DFT results

Within GGA-PBEsol, Ti2TaSn (space group Cmcm, no. 63) is found to have an elastic Debye temperature θD of 335.4 K.

CaLaAsS (space group R3m, no. 160) was studied in GGA-PBEsol, where its elastic Debye temperature θD equals 318.2 K.

Rh2PdAl (space group I4/mmm, no. 139) was studied in GGA-PBEsol, where its elastic Debye temperature θD equals 387.7 K.

Within GGA-PBEsol, ordered W0.5Mo0.5N (space group P3m1, no. 156) is found to have an elastic Debye temperature θD of 393.3 K.

Within PET-OMat-S (machine-learned potential), Ta3In (space group Pm-3n, no. 223) is found to have an elastic Debye temperature θD of 183.8 K.

Y2In3Ga3N8 (space group P3m1) was studied in GGA-PBEsol, where its elastic Debye temperature θD equals 360.0 K.

Within GGA-PBEsol, In3PAsSb (space group C2221, no. 20) is found to have an elastic Debye temperature θD of 233.7 K.

Within HSE, MgPt2Si2 (space group C2/m, no. 12) is found to have an elastic Debye temperature θD of 339.4 K.

Within GGA-PBEsol, Hf3Zn (space group P4/mmm) is found to have an elastic Debye temperature θD of 250.4 K.

NbIrCo2 (space group P4/mmm, no. 123) was studied in HSEsol, where its elastic Debye temperature θD equals 533.2 K.

Within HSE, Na2YScSe4 (space group P2/m, no. 10) is found to have an elastic Debye temperature θD of 293.6 K.

BTaO4 (space group F-43m) was studied in HSEsol, where its elastic Debye temperature θD equals 410.1 K.

Within GGA-PBEsol, Be2Mg2Se3S (space group Cm) is found to have an elastic Debye temperature θD of 346.1 K.

Within GGA-PBEsol, TaV4 (space group I4/m, no. 87) is found to have an elastic Debye temperature θD of 272.1 K.

LaMoN2 (space group P4/mmm, no. 123) was studied in GGA-PBEsol, where its elastic Debye temperature θD equals 541.4 K.

Pt5Cd (space group C2/m) was studied in GGA-PBEsol, where its elastic Debye temperature θD equals 258.8 K.

AgHgPS4 (space group Pc, no. 7) was studied in GGA-PBEsol, where its elastic Debye temperature θD equals 219.5 K.

Zr2Ru3GeSi3 (space group Amm2, no. 38) was studied in GGA-PBEsol, where its elastic Debye temperature θD equals 382.5 K.

Cu2ZnZrSe4 (space group I-4, no. 82) was studied in GGA-PBEsol, where its elastic Debye temperature θD equals 184.5 K.

Zr2MoIn (space group P4/mmm, no. 123) was studied in GGA-PBEsol, where its elastic Debye temperature θD equals 295.2 K.

RbBiTe2 (space group R-3m, no. 166) was studied in GGA-PBEsol, where its elastic Debye temperature θD equals 156.5 K.

GaAl2SbP2 (space group Cm, no. 8) was studied in PET-MAD-S 1.6 (machine-learned potential), where its elastic Debye temperature θD equals 378.7 K.

RbCsTe (space group P4/nmm, no. 129) was studied in GGA-PBEsol, where its elastic Debye temperature θD equals 101.9 K.

ZrAgIn (space group P63/mmc, no. 194) was studied in GGA-PBEsol, where its elastic Debye temperature θD equals 310.6 K.

Within GGA-PBEsol, MgCd5S3Se3 (space group P3m1) is found to have an elastic Debye temperature θD of 204.6 K.

TaZrWMo (space group P4mm, no. 99) was studied in GGA-PBEsol, where its elastic Debye temperature θD equals 245.8 K.

Ga3P2As (space group Pmn21, no. 31) was studied in PET-OMAD-S (machine-learned potential), where its elastic Debye temperature θD equals 366.4 K.

aluminum arsenate (AlAsO4) (space group P2/c, no. 13) was studied in GGA-PBEsol, where its elastic Debye temperature θD equals 841.5 K.

Cd4Zn3Se7 (space group R3m, no. 160) was studied in GGA-PBEsol, where its elastic Debye temperature θD equals 210.9 K.

Au2AgZn (space group R-3m, no. 166) was studied in GGA-PBEsol, where its elastic Debye temperature θD equals 185.2 K.

TiSiC2 (space group P-4m2, no. 115) was studied in LDA, where its elastic Debye temperature θD equals 596.1 K.

K2AuP (space group Cmcm, no. 63) was studied in GGA-PBEsol, where its elastic Debye temperature θD equals 174.3 K.